Calculated properties

Task: estimate the r²SCAN result for CaAl2Si2-type Mg2BaAs2.
Answer: crystallographic density Dx 4.13 g/cm3, decomposition energy (negative if stable) -123 meV per atom and cohesive energy of the solid 3.39 eV atom⁻¹

Task: estimate the r²SCAN result for Al9Rh2 (No. 14).
Answer: crystallographic density Dx 4.25 g/cm3, decomposition energy (negative if stable) -5 meV per atom, cohesive energy of the solid 4.45 eV atom⁻¹ and density of states at the Fermi level 0.20 per eV per atom

Q: What does r²SCAN+U give for TiGd2O5 (No. 62)?
A: The crystallographic density Dx is 6.59 g/cm3 and the decomposition energy (negative if stable) is -25 meV per atom.

Task: estimate the r²SCAN result for VCaNaO4 (No. 63).
Answer: crystallographic density Dx 3.05 g/cm3, decomposition energy (negative if stable) 13 meV per atom and cohesive energy of the solid 5.59 eV atom⁻¹